Calculated properties

At the HSE06 level, Sc replacing Al complexed with Zr replacing Al in AlN (charge -1, spin 1, about Cs symmetry) shows a summed spin population Σρ(Al) of 0.29 electrons, a summed spin population Σρ(N) of 0.41 electrons, a summed spin population Σρ(Sc) of 0.45 electrons and a summed spin population Σρ(Zr) of 0.84 electrons.